Computed values

formula, space group, functional, smallest principal value of the phonon-limited resistivity tensor at 300 K [micro-ohm cm], ratio of the resistivity along the least conductive direction to that along the most conductive, phonon-limited electrical resistivity at 77 K from the Ziman formula [micro-ohm cm], "relative temperature coefficient of the electron-phonon resistivity, d(ln ρ)/dT, at 300 K [% per K]", electron mean free time in the Drude model at 300 K [fs], Drude plasma frequency ωp from PBEsol [eV]
calcium nickel germanide (CaNi2Ge2), I4/mmm, GGA-PBEsol, 15.40, 1.19, 3.10, 0.356, 10.1, 5.30